Task: estimate the PBEsol result for undoped tetragonal Hf0.5Zr0.5O2 (P42/nmc) with charge-uncompensated vacancies on 1.56% of O sites (in-plane cell vectors of the polar phase's (111) plane scaled by 0% biaxial strain, own orientation of lowest energy, one special quasi-random Hf16Zr16O63 cell) (remark: not checked against measurements).
Answer: mean optical permittivity 5.60

Task: estimate the HSE06 result for Al on Si's site in beta-Si3N4 (P63/m) (charge 0, spin 1/2, about Cs symmetry, nucleus: N with 3 Si at 1.74 to 1.76 Å, 2.82 Å from the atom with the most spin, mean of 2 alike).
Answer: isotropic ¹⁴N hyperfine coupling a 7.28 MHz, axial ¹⁴N hyperfine coupling b (A∥ = a + 2b) 6.22 MHz, quadrupole coupling eQVzz/h of ¹⁴N -1.28 MHz, field-gradient asymmetry η 0.04, net spin on the atom (in its Voronoi cell) 0.109 electrons and net s spin on the atom (in its PAW sphere) 0.004 electrons

Task: estimate the r2SCAN result for wurtzite Al0.75Sc0.25N with Ti on 18.8% of the cation sites and compensating vacancies on 6.25% of the cation sites (stress-free, one quasi-random Al24Sc12Ti9N48 cell, single domain) (remark: not checked against measurements).
Answer: piezoelectric constant e33 3.34 C/m², piezoelectric constant e31 -0.45 C/m², piezoelectric constant e15 -0.10 C/m² and piezoelectric constant e31,f of a clamped film -3.54 C/m²

Q: What does r²SCAN+rVV10 give for polar orthorhombic (Pca21) HfO2 with Ba on 3.12% of the cation sites and compensating vacancies on 1.56% of the O sites (in-plane cell vectors of the polar phase's (111) plane scaled by -3% biaxial strain, own orientation of lowest energy, one special quasi-random Hf31BaO63 cell)?
A: The mean Bader charge of Ba is 1.51 e, the mean Bader charge of Hf is 2.71 e and the mean Bader charge of O is -1.36 e.

Q: What does r²SCAN with half a core hole give for an O atom (neighbours Zn at 2.04 Å (which has 4 O), In at 2.18 Å (5 O), In at 2.20 Å (5 O), In at 2.25 Å (6 O)) in amorphous phase of In-Ga-Zn-O with 2:1:1 cation stoichiometry (no defects, quench #3, broadening = 1 eV, energy calibrated to expt. ZnO peak) (remark: not checked against measurements; a learned potential made the glass)?
A: The peak cross-section of the O K-edge absorption (1st of 2 peaks) is 1.29 Mb and the peak cross-section of the O K-edge absorption (2nd of 2 peaks) is 0.89 Mb.

Q: What does PBEsol ΔSCF on HSE06 geometries give for an Al atom (bonded to 3 O at 1.72 to 1.77 Å and 1 N at 1.87 Å; bonded to the added N; 0.5 Å into the amorphous Al2O3 from the interface) at an O vacancy with added N (charge +1; 0.1 Å into the amorphous InGaZnO4 from the interface) in a stack of amorphous InGaZnO4 capped with amorphous Al2O3 (remark: atoms' shifts narrowly missed their lab check; one small model of the interface; includes a wider rearrangement of the stack; the frozen core made Al's shifts 12% off in test molecules)?
A: The core-level Al 2p binding-energy shift (relative to the same atom without the defect) is 0.54 eV, the initial-state part of the Al 2p shift (relative to the same atom without the defect) is 0.63 eV and the final-state (screening) part of the Al 2p shift (relative to the same atom without the defect) is -0.09 eV.

Q: What does HSE06 give for Sb on Si's site next to interstitial C in diamond cubic Si (Fd-3m) (charge +2, spin 1/2, about Cs symmetry, nucleus: Sb with 4 Si at 2.57 to 2.68 Å, part of the defect, 3.86 Å from the atom with the most spin) (remark: the isotropic part lacks core polarization)?
A: The principal ¹²¹Sb hyperfine value (smallest in size) is -15.9 MHz, the principal ¹²¹Sb hyperfine value (middle in size) is -18.2 MHz and the principal ¹²¹Sb hyperfine value (largest in size) is -18.3 MHz.

Q: What does ωB97M-V//ωB97X-D3(BJ) give for the gas-phase dissociation GeMe3(SiH3) → GeMe3 + SiH3 (remark: not checked against measurements)?
A: The bond dissociation energy at 0 K is 3.15 eV.

Task: estimate the r2SCAN result for N solute atom in the Σ7 (321)/[-111] symmetric tilt GB in face-centred cubic Ir (site of lowest segregation energy, one solute atom per 0.83 nm²).
Answer: shortest N-Ir distance from the solute 1.99 Å, Bader charge of the N solute -0.96 e and Voronoi volume of the N solute 10.6 Å³

Q: What does RPBE ΔSCF on r²SCAN+rVV10 geometries give for a Mo atom (in ClMoO; bonded to O and Cl, and to 2 Ru of the surface) of reacted MoOCl4 (split into ClMoO (on Ru) and 3 × Cl (on Ru)) on clean Ru(0001) (θ = 0.99 nm⁻²) (remark: not checked against measurements; other products may be lower; less sure for a transition metal in a compound)?
A: The core-level Mo 3d5/2 binding-energy shift (relative to Mo bonded to O and 4 Cl in gaseous MoOCl4, after adding the adsorbate-free surface's work function) is -6.17 eV.

Q: What does rev-vdW-DF2 give for atomic Si adsorbed on Ni/Si-terminated NiSi(111) precovered with 2.6 Si per nm² (1.54 nm² cell) (remark: this method missed its lab check on clean surfaces; the clean surface's cell may differ in width)?
A: The change in adsorption energy from the clean surface (positive if weaker) is 0.84 eV.

Task: estimate the r2SCAN result for tetragonal (P42/nmc) HfO2 with Zr on 75% of the cation sites, with the dopants filling adjacent cation planes in turn, normal to the polar phase's a axis (stress-free, Zr24Hf8O64 cell).
Answer: shortest edge of the pseudocubic cell 5.084 Å, middle edge of the pseudocubic cell 5.084 Å and longest edge of the pseudocubic cell 5.220 Å

Task: estimate the LDA result for ZrO2:Ce in the polar orthorhombic phase at 12.5% cation substitution, the dopants filling adjacent (100) cation planes in turn (zero stress, Zr28Ce4O64 supercell, homogeneous switching with the polar and spacer layers exchanging roles) (remark: not checked against measurements).
Answer: switching barrier 18.2 meV per formula unit, energy of the reversed state relative to the start, with the dopants left in place -0.2 meV per formula unit and spontaneous polarization (half the charge switched along c) 51.7 μC/cm²

Q: What does B2GP-PLYP-D3(BJ)//ωB97X-D3(BJ) give for the gas-phase electron–CH2SH collision process yielding the HSCH⁺ fragment ion, a neutral H atom and 2 free electrons (parent molecule: sulfanylmethyl radical) (remark: not checked against measurements)?
A: The thermochemical threshold energy at 0 K is 12.32 eV.

Q: What does r²SCAN+rVV10 give for the added Zr atom (originally bonded to 6 F) carrying 2 CH3 (the surface has 2 F fewer) on β-ZrF4(100) with one ZrF4 adunit (simulation cell with a 1.54 nm² cross-section parallel to the surface)?
A: The Bader charge of the Zr atom is 2.52 e, the total Bader charge of the ligands is -0.90 e, the outward displacement of the Zr atom is -0.28 Å, the length of the Zr atom's shortest bond to the surface is 2.14 Å and the number of the Zr atom's remaining bonds to the surface is 5.

Task: estimate the ωB97M-V//ωB97X-D3(BJ) result for gaseous IrCp(CO)2 (name: dicarbonyl(cyclopentadienyl)iridium).
Answer: change in the cation's energy on relaxing from the neutral's geometry -0.31 eV

Q: What does r²SCAN ΔSCF on r²SCAN+rVV10 geometries give for a C atom (bonded to 3 H and C) of intact adsorbed EtOH on clean Co(0001) (θ = 1.19 nm⁻²) (remark: not checked against measurements)?
A: The initial-state part of the C 1s shift (relative to C bonded to 3 H and C in gaseous EtOH, after adding the adsorbate-free surface's work function) is 1.44 eV.

Task: estimate the PBEsol result for polar orthorhombic (Pca21) ZrO2 with La on 6.25% of the cation sites and compensating vacancies on 1.56% of the O sites (stress-free, one quasi-random Zr30La2O63 cell, lowest unconstrained path found for polarization reversal in 32 formula units) (remark: not checked against measurements).
Answer: switching barrier 28.1 meV per formula unit

Task: estimate the rev-vdW-DF2 result for cleavage of a bond to H in SiH2OCH(CH2N(CH3)2)(CH3)* forming SiHOCH(CH2N(CH3)2)(CH3)* and H* on copper (111) (remark: not checked against measurements).
Answer: reaction energy (each species adsorbed separately) -0.06 eV

Task: estimate the harmonic transition-state theory on optB88-vdW//rev-vdW-DF2 result for the reaction Cu(hfac)* + H* → Cu* + Hhfac* on Al-terminated θ-CuAl2(001) (Hhfac: hexafluoroacetylacetone (enol), hfac: hexafluoroacetylacetonate) (remark: the same calculation in rev-vdW-DF2 missed its lab check on barriers; a lower path, on which other bonds change too, may exist).
Answer: log10 of the forward rate constant in s⁻¹ (200 °C, per site at unit coverages) -4.5, log10 of the forward rate constant in s⁻¹ (300 °C, per site at unit coverages) -1.4 and log10 of the forward rate constant in s⁻¹ (400 °C, per site at unit coverages) 0.7

Task: estimate the HSE06 result for Ru in an interstitial position (Ru_i) in 2H-tungsten(IV) selenide (remark: a lower state may be missing; this method missed its lab check on levels).
Answer: emission width at 300 K (electron capture at charge +1) 0.18 eV

Q: What does r²SCAN on r²SCAN+rVV10 geometries give for a surface N atom (bonded to H and 5 Ti; level with the adsorbate-free surface's top heavy atom) beside reacted HCOOH (split into CHO2 (on Ti) and H (on N)) on bare TiN(100) (coverage 0.86 per nm²) (remark: other products may be lower)?
A: The Bader charge of N (ground state) is -1.71 e and the Bader charge of N (with the core hole, counting its charge) is -1.48 e.

Task: estimate the r²SCAN+rVV10//rev-vdW-DF2 result for adsorbed cyclo-C(CHCH)CHCHCHCH on the (111) surface of nickel (remark: the same calculation in rev-vdW-DF2 missed its lab check).
Answer: formation energy (against CH4(g) and H2(g)) 7.14 eV

Task: estimate the r²SCAN+rVV10 result for the reaction Mg* + 2 CH3OH(g) → Mg vacancy holding 2 H + Mg(OCH3)2(g) at a top Mg atom (originally bonded to 5 O) on (100)-oriented MgO with a clean surface (simulation cell with a 1.41 nm² cross-section parallel to the surface) (remark: this method missed its lab check on which materials etch).
Answer: overall reaction energy per atom removed 2.83 eV